DFT results

Compound	System	Method	Remark	Minimum Br–Ca interatomic distance in charge state -1 [Å]	Displacement of Br from the lattice site in charge state -1 [Å]	Minimum Br–Ca interatomic distance in charge state -2 [Å]	Displacement of Br from the lattice site in charge state -2 [Å]
alpha-calcium fluoride	Br replacing F (Br(F))	DD-RSH-CAM	this charge state isn't settled	2.67	0.27	2.67	0.36